An O atom (of a hydroxyl; neighbours Zn at 2.11 Å (which has 4 O), In at 2.35 Å (6 O), In at 2.44 Å (6 O); H at 0.972 Å; 0.97 Å from the defect) at interstitial H (charge +1; as a hydroxyl; nearest metals Zn at 2.4 Å, In at 2.8 Å, In at 2.8 Å, In at 2.9 Å and In at 3.2 Å) in a-InZnO (In:Zn = 2:1) (1 eV broadening, energy scale calibrated to ZnO's measured peak) was studied in r²SCAN with half a core hole (remark: such values missed their lab check; a learned potential made the glass), where its onset of the O K-edge absorption (where the cross-section reaches 0.25 Mb) equals 533.39 eV, its centroid of the O K-edge absorption (over 528 to 548 eV) equals 539.55 eV, its peak energy of the O K-edge absorption (1st of 2 peaks) equals 536.0 eV and its peak energy of the O K-edge absorption (2nd of 2 peaks) equals 540.4 eV.
Within r2SCAN, an interstitial H atom in amorphous InGaSnZnO of composition In:Ga:Sn:Zn = 2:1:1:2 (mean over O sites bonded to 2 In + 1 Ga + 1 Zn) (remark: a learned potential made the glass; not checked against measurements) is found to have an energy relative to the average O site (charge +1) of 0.03 eV.
An H atom (neighbours Ga at 1.55 Å (which has 3 O); nearest O at 2.63 and 2.76 Å) at interstitial H (charge -1; as H on metal; nearest metals Ga at 1.5 Å, In at 2.7 Å, Ga at 2.8 Å, Ga at 3.5 Å and Ga at 3.6 Å) in a-InGaO (In:Ga = 1:2) was studied in HSE06 on r²SCAN geometries (remark: such values missed their lab check, which had only other elements; a learned potential made the glass; usually not the lowest form at this charge; includes a lasting rearrangement of the glass), where its quadrupole coupling C_Q of ²H equals 0.080 MHz and its field-gradient asymmetry η equals 0.11.
Within LC-ωPBE-D3(BJ)/SMD//B3LYP-D4, the aqueous cleavage of the Si-N bond of Si(NH2)(OH)2-NHSiH3 (a cluster model of silicon nitride) by HF with HCl (3 further explicit waters, etchant at 1 mol/L, its parts already together, associative path) (remark: this method missed its lab check; the change with temperature is unreliable; probably overstates the barrier, as another protonated group would leave first; rough, as its top isn't a saddle; ωB97M-V's Si-N barriers are far below those from measured etch rates) is found to have a log10 of the Eyring rate per bond in s⁻¹ (80 °C, 1 mol/L of preassociated etchant) of 9.0.
A Zn atom (bonded to 4 O at 1.96 to 2.03 Å) in a-GaZnO (Ga:Zn = 1:2) (defect-free, quenched sample 4) was studied in HSE06 on r²SCAN geometries (remark: such values missed their lab check; a learned potential made the glass), where its quadrupole coupling C_Q of ⁶⁷Zn equals -13.9 MHz.
A Ni interstitial ($\mathrm{Ni_{i}}$) in Si$_2$CN$_4$ (space group Aea2, #41) was studied in r2SCAN, where its Bader charge of the Ni atom (defect charge +2) equals 1.16 e, its Bader charge of the Ni atom (defect charge +1) equals 0.76 e, its Bader charge of the Ni atom (defect charge 0) equals 0.53 e, its Bader charge of the Ni atom (defect charge -1) equals 0.50 e, its Bader charge of the Ni atom (defect charge -2) equals 0.61 e and its Bader charge of the Ni atom (defect charge -3) equals 0.61 e.
Within HISS, a substitutional Ir impurity at the Ga site ($\mathrm{Ir_{Ga}}$) in zinc-blende GaP (space group F$\bar{4}$3m, #216) (net spin 3 μB at charge -1 and 2 μB at charge -2) (remark: the spin is unsure; such barriers missed their lab check, and real ones can be far lower) is found to have a Marcus capture barrier (electron capture at charge -1) of 0.04 eV.
Within B3LYP-D4/C-PCM, the third intermediate in the aqueous cleavage of the Si-O bond of Si(OSiH3)F2-OSiH3 (a cluster model of SiO2) by acid hydrolysis with H3O⁺ (2 further explicit waters, etchant at 1 mol/L, associative path; at this point: adduct) is found to have a Si-O distance (bond to the leaving group) of 1.929 Å.
Within r2SCAN, Mn_Ru at the RuAl(110)/α-quartz SiO$_2$(0001) coincidence interface with O-terminated SiO$_2$ (one solute atom per 1.26 nm², matched at 10:6 surface cells, rotated by 0°, SiO2 strained by 1.1% and -1%) (remark: not checked against measurements; an idealized interface, with no sites tried inside the SiO2; the partner has distorted; the host has moments that may be an artifact; the interface was relaxed in a higher electronic state) is found to have a segregation energy from a substitutional site in bulk RuAl (negative if bound) (most stable site) of -1.51 eV.
A Pt interstitial ($\mathrm{Pt_{i}}$) in WC (tungsten carbide) (space group P$\bar{6}$m2, #187) was studied in PBEsol on r²SCAN geometries (remark: not checked against measurements; it pushes an atom of C off its site), where its solution energy (against bulk Pt) equals 11.66 eV.
An In atom (bonded to 5 O and 1 H; to 5 O without the defect; 2.00 Å from the defect) at an O vacancy holding one H (charge +1; as H on metal; the missing O was bonded to 3 In; nearest metals In at 2.2 Å, In at 2.5 Å, In at 2.6 Å, In at 2.8 Å and Ga at 3.0 Å) in a-InGaO (In:Ga = 3:1) was studied in LAK on r²SCAN geometries (remark: such values missed their lab check, which had only other elements; a learned potential made the glass), where its quadrupole coupling C_Q of ¹¹⁵In equals -182 MHz.
polar orthorhombic (Pca21) Hf$_{0.5}$Zr$_{0.5}$O$_2$ with Y on 9.38% of the cation sites and V on 9.38% of the cation sites (stress-free, one quasi-random Hf13Zr13Y3V3O64 cell, uniform polarization reversal with oxygen crossing the cation planes, through Pbcm) was studied in r²SCAN+rVV10 (remark: the polar phase is strongly distorted), where its mean travel of the anions relative to the cations equals 0.865 Å and its effective charge of an anion over its travel equals -2.02 e.
Within r²SCAN+rVV10, the reaction Si-O + H2 → Si-H + H-O of one molecule with one Si-O bond in amorphous La2Si2O7 (at one 1.59 Å bond picked for a low transition state, with the attacked Si bonded to 4 O, and the leaving O to 1 Si and 2 La at angles of 94° and 114° to the bond) (remark: barely checked against measurements; a learned potential made the glass; other bonds change too; probably about 0.2 eV too low, to judge by coupled cluster on molecules; the search is unsure in glasses with a metal; the attacked bond doesn't fully break) is found to have a transition-state energy (relative to the free gas and the empty glass) of 1.20 eV and an activation barrier (from the molecule's lowest state beside the bond) of 1.30 eV.
Within RPBE on r²SCAN geometries, one impact of a neutral 75 eV Ar atom on fluorinated monoclinic HfO2(-111), with 18.3 F per nm² (incident along the normal, aimed at a point 0.1 Å from the highest atom, which is F, on a line that passes 0.08 Å from F 1.8 Å above the top and 0.69 Å from Hf at the top, slab at 0 K, at the moment of the greatest force on the projectile) (remark: not checked against measurements; one trajectory, not a mean) is found to have a potential energy (relative to the slab at rest and the projectile far away) of 32.91 eV.
Within PBEsol ΔSCF on r²SCAN+rVV10 geometries, a Sn atom (in C4H13N2OSn; bonded to O and 2 N, and to 2 O of the surface) of the adsorbed product of the step O-Sn(NMe2)3* + H2O → O-Sn(NMe2)2(OH)* + HNMe2 (earlier: Sn(NMe2)4 binds at O-H and loses NMe2 as HNMe2) on OH-terminated bixbyite In$_2$O$_3$(111) with a bridging OH density of 3.4 nm⁻² (coverage 0.56 per nm²) (remark: not checked against measurements; the product may have lower forms) is found to have a core-level Sn 3d5/2 binding-energy shift (relative to Sn bonded to 4 N in gaseous Sn(NMe2)4) of -1.08 eV.
Within DD-PBE0 on HSE06 geometries, a C–C defect pair ($\mathrm{C_{B}}$–$\mathrm{C_{N}}$) in c-BN (charge +1, spin 1/2, about Cs symmetry, nucleus: N with 4 B at 1.54 to 1.59 Å, 2.59 Å from the atom with the most spin, mean of 2 alike) is found to have an isotropic ¹⁴N hyperfine coupling a of 3.74 MHz, an axial ¹⁴N hyperfine coupling b (A∥ = a + 2b) of 3.35 MHz, a quadrupole coupling eQVzz/h of ¹⁴N of 0.48 MHz and a net spin on the atom (in its Voronoi cell) of 0.050 electrons.